First-principles data

An O atom (bonded to 2 In and 1 Zn; 2.73 Å from the defect) at an O vacancy holding one H (charge -1; as H on metal; the missing O was bonded to 2 In and 1 Ga; nearest metals Ga at 1.5 Å, In at 1.8 Å, In at 2.3 Å, Zn at 3.1 Å and Zn at 3.2 Å) in amorphous InGaZnO$_4$ quenched at 3 K/ps was studied in DFT-r2SCAN (remark: such values missed their lab check; a learned potential made the glass; it may ionize in a larger cell; metals trap two of the electrons, and in HSE06 such forms are almost never as stable as charge +1), where its C_Q(¹⁷O) equals 5.16 MHz and its EFG asymmetry parameter η equals 0.16.